Q: What does HSE06 give for NaLiO$_{2}$ (Cmmm)?
A: The volume is 12.5 Å³ per atom.

Task: estimate the r²SCAN result for Y5CN4 (R-3m).
Answer: volume 15.0 Å³ per atom